DFT results

PBEsol on HSE06 geometries run on ordered Hf₀.₅Zr₀.₅O₂ (space group Pc), defect pair of a substitutional fluorine impurity at the oxygen site and a substitutional strontium impurity at the hafnium site, polar orthorhombic phase, Hf and Zr in alternate (001) planes, charge 0, spin 1/2, on the O site with 2 Hf and 1 Zr at a mean 2.11 Å, about C1 symmetry, nucleus: Sr with 1 F at 2.25 Å and 7 O at 2.31 to 3.13 Å, part of the defect, 4.67 Å from the atom with the most spin (remark: this charge is never the stable one; the defect's images may have set the spin's place) finished: ⁸⁷Sr quadrupolar coupling constant CQ = -21.3 MHz, net unpaired spin inside the atomic Voronoi polyhedron = 0.008 electrons
PBEsol on HSE06 geometries run on m-HfO₂, defect pair of a substitutional strontium impurity at the hafnium site and a substitutional tantalum impurity at the hafnium site, charge -2, spin 1/2, about C1 symmetry, nucleus: Sr with 7 O at 2.28 to 2.47 Å, part of the defect, 3.32 Å from the atom with the most spin finished: ⁸⁷Sr quadrupolar coupling constant CQ = 39.4 MHz, net unpaired spin inside the atomic Voronoi polyhedron = 0.001 electrons
DD-PBE0 on HSE06 geometries run on monoclinic ZrO2 (space group P21/c), Ge on Zr's site next to Sr on Zr's site, charge -1, spin 1/2, about C1 symmetry, nucleus: Sr with 7 O at 2.29 to 2.57 Å, part of the defect, 4.45 Å from the atom with the most spin (remark: this charge is never the stable one; the sign means little, as η is near 1) finished: ⁸⁷Sr quadrupolar coupling constant CQ = -84.5 MHz
PBEsol on HSE06 geometries run on β-Ga₂O₃ (space group C2/m), substitutional strontium impurity at the gallium site, charge 0, spin 1/2, on the Ga site with 6 O at a mean 2.00 Å, about C1 symmetry, nucleus: Sr with 7 O at 2.25 to 2.95 Å, part of the defect, 2.39 Å from the atom with the most spin (remark: a lower, rearranged state exists) finished: ⁸⁷Sr quadrupolar coupling constant CQ = 70.0 MHz, net unpaired spin inside the atomic Voronoi polyhedron = 0.013 electrons